Computed values

- γ-silicon nitride: AM05 relative energy vs. the P63/m polymorph 25.57 meV per atom
- ordered Ge0.25Si0.75O2 (C2), -1% [001] uniaxial strain: DFT (LDA) mean atomic volume 12.8 Å3/atom